Simulation summary

Formula, Symmetry, Case, Functional, Remark, Result
Nb5B6(010) slab, Cmmm, -, RPBE, -, H adsorption energy (RPBE) -0.84 eV
CaCu5, P6/mmm, (10-10) surface, RPBE, relaxed again to a volume 9% larger than its try's, H adsorption energy (RPBE) -0.46 eV; S adsorption energy (RPBE) -2.31 eV; DFT-RPBE ΔΔE_ads(H − S) 1.85 eV
Tl2Ru2O7(110) slab, Fd-3m, -, RPBE, -, H adsorption energy (RPBE) -1.45 eV; CH3 adsorption energy (RPBE) 0.12 eV; ΔE(*H) − ΔE(*CH3) (GGA-RPBE) -1.58 eV
ordered Ta2.5Nb0.5C2(11-2) slab, C2/m, -, RPBE, -, H adsorption energy (RPBE) -1.10 eV
Zr3ZnGa3(010) slab, C2/m, slab: large, RPBE, -, H adsorption energy (RPBE) -1.13 eV
LaCu3O4, Pm-3n, (110) surface, RPBE, -, H adsorption energy (RPBE) -1.06 eV; Cl adsorption energy (RPBE) -0.15 eV; DFT-RPBE ΔΔE_ads(H − Cl) -0.91 eV
SrPd6As4, P-6m2, -, RPBE, −0.27 eV and −0.27 eV on other faces, H adsorption energy (RPBE) -0.039 eV
CaMg2Cu2(010) slab, Cmmm, slab: large, RPBE, -, H adsorption energy (RPBE) -0.54 eV; S adsorption energy (RPBE) -2.76 eV; DFT-RPBE ΔΔE_ads(H − S) 2.22 eV
Hf2MoSi2, P4/mbm, -, RPBE, -, H adsorption energy (RPBE) -1.04 eV
YPd6Cd5(001) slab, P2/m, -, RPBE, -, H adsorption energy (RPBE) -0.11 eV
1T-VSe2, P-3m1, "(0001) surface, slab: large", RPBE, -, H adsorption energy (RPBE) 0.45 eV
Pt3Te2(10-11) slab, R32, -, RPBE, -, H adsorption energy (RPBE) -0.03 eV; S adsorption energy (RPBE) 0.241 eV; DFT-RPBE ΔΔE_ads(H − S) -0.27 eV
Ti3Ge(110) slab, I-4, -, RPBE, -, H adsorption energy (RPBE) -0.95 eV
TmFe2B2, I4/mmm, (001) surface, RPBE, -, H adsorption energy (RPBE) -0.70 eV; OH adsorption energy (RPBE) -1.81 eV; ΔE(*H) − ΔE(*OH) (GGA-RPBE) 1.10 eV
Ni3Se8(10-11) slab, R-3, -, RPBE, -, H adsorption energy (RPBE) 0.055 eV; CO adsorption energy (RPBE) -0.24 eV; ΔE(*H) − ΔE(*CO) (GGA-RPBE) 0.29 eV
copper germanium selenide(001) slab, Cc, -, RPBE, -, H adsorption energy (RPBE) 0.04 eV; S adsorption energy (RPBE) 0.44 eV; DFT-RPBE ΔΔE_ads(H − S) -0.40 eV
MnFePd6, P4/mmm, (112) surface, RPBE, -, H adsorption energy (RPBE) -0.37 eV
Gd2Pt, Pnma, (001) surface, RPBE, -, H adsorption energy (RPBE) -0.55 eV
Ca4IrO6(11-20) slab, R-3c, -, RPBE, -, H adsorption energy (RPBE) -0.74 eV
Heusler Ni2NbGa, Fm-3m, (110) surface, RPBE, -, H adsorption energy (RPBE) -0.72 eV; OH adsorption energy (RPBE) -1.312 eV; ΔE(*H) − ΔE(*OH) (GGA-RPBE) 0.60 eV
Nb2RuIr3(131) slab, Cmmm, -, RPBE, -, H adsorption energy (RPBE) -0.65 eV; N adsorption energy (RPBE) -1.10 eV; DFT-RPBE ΔΔE_ads(H − N) 0.448 eV
ZrNi2Si2(103) slab, I4/mmm, -, RPBE, -, H adsorption energy (RPBE) -0.02 eV; N adsorption energy (RPBE) -0.71 eV; DFT-RPBE ΔΔE_ads(H − N) 0.69 eV
HfTa3N6, Ia-3, "(111) surface, slab: large", RPBE, -, H adsorption energy (RPBE) -0.301 eV